compound & space group & case & functional & remark & formation energy [eV] \\
\hline
Ga$_3$Al$_3$PAs$_5$ & Pm & neutral Al vacancy (site 1 of 3), 24-atom cell, from the pure elements & LAK & doubtful: it includes the strain energy of another functional's geometry & 4.05 \\
zinc metastannate (ZnSnO$_3$) & Pnc2 & neutral Sn on the Zn site, 40-atom cell, from the pure elements & DFT-PBEsol & doubtful & 1.28 \\
BaBe2ZnB2O6F2 & P-3 & neutral F vacancy, 42-atom cell, from the pure elements & DFT-PBEsol & - & 6.50 \\
Sc$_4$InBiO & P2$_1$/m & neutral Sc vacancy (site 3 of 3), 28-atom cell, from the pure elements & DFT-r2SCAN & - & 0.75 \\
FePd$_7$ & Fm$\bar{3}$m & neutral Fe on the Pd site (next to 12 Pd), 32-atom cell, Fe-rich & DFT-r2SCAN & - & -0.99 \\
Sc$_3$ZrGa$_{12}$ & P4/mmm & neutral Ga vacancy (site 2 of 5), 32-atom cell, from the pure elements & DFT-HSE06 & doubtful: it includes the strain energy of another functional's geometry & 0.69 \\
Sn$_2$GeSi$_9$ & Pmm2 & neutral Si vacancy (site 5 of 9), 48-atom cell, from the pure elements & DFT-PBEsol & - & 2.77 \\
LaHfCo$_{10}$ & Pmmm & neutral La self-interstitial, 24-atom cell, from the pure elements & WC & doubtful: it includes the strain energy of another functional's geometry & 3.50 \\
Na$_4$LiI$_5$ & R$\bar{3}$m & neutral I vacancy (site 2 of 3), 30-atom cell, from the pure elements & DFT-PBEsol & - & 3.62 \\
Ca$_3$LaPt$_8$ & P1 & neutral Pt vacancy (site 4 of 4), 36-atom cell, from the pure elements & r2SCAN+SOC & doubtful: it includes the strain energy of another functional's geometry & 2.35 \\
MgHgZn2Te4 & P3m1 & neutral Te vacancy (next to 3 Hg and 1 Zn), 32-atom cell, from the pure elements & TM & doubtful: it includes the strain energy of another functional's geometry & 1.80 \\
U$_4$Re$_7$Si$_6$ & Im$\bar{3}$m & neutral Si self-interstitial, 34-atom cell, from the pure elements & DFT-r2SCAN & - & 3.34 \\
GeSi6C6Sn & Cm & neutral C-on-Si antisite (site 1 of 6), 28-atom cell, from the pure elements & DFT-PBEsol & doubtful: it relaxed to a cell whose proportions differ from the given one's by over 8% & 4.51 \\
Ca$_2$Ir$_4$NiP$_3$ & P$\bar{4}$m2 & neutral O interstitial, 30-atom cell, from the pure elements & DFT-r2SCAN & - & -0.77 \\
MgRh$_6$SiAs$_3$ & P$\bar{6}$m2 & neutral As vacancy, 33-atom cell, from the pure elements & PET-MAD-S 1.6 (machine-learned potential) & - & 2.66 \\
Sr$_2$RuCoO$_6$ & C2/m & neutral Co vacancy, 40-atom cell, from the pure elements & DFT-PBEsol & doubtful & 2.68 \\